r²SCAN run on cubic ScTiCoNi (F-43m, no. 216) finished: ε′(633 nm) = 1.5, ε″(633 nm) = 18
r²SCAN run on tetragonal Ni4Rh (I4/m, no. 87) finished: ε′(633 nm) = -16, ε″(633 nm) = 27